DFT results

Within GGA-PBE, LaIr2As2(100) surface in #129 (thickness t = 8.7 Å) is found to have an electronic density of states near the Fermi level (within about 0.2 eV) of 0.528 states/eV per atom.
Within GGA-PBE, Pb_V in VInB2O6 in #148 (sublattice concentration 1/4) is found to have a cell length a of 4.811 angstrom, a lattice parameter c of 15.89 angstrom, an average distance from the dopant site to its 6 nearest neighbors of 2.442 angstrom and a relative change in volume per atom of 5.977 %.
Nb_Mo in TaMoS4 in #187 (sublattice concentration 1/4) was studied in SevenNet-l3i5 (machine-learned potential) (remark: doubtful: it includes the strain energy of another functional's geometry), where its energy of substitution equals -0.5 eV.
Ti2Cl3IBr2 in #6 was studied in optB88-vdW, where its net spin moment equals 0.0 Bohr magnetons per atom.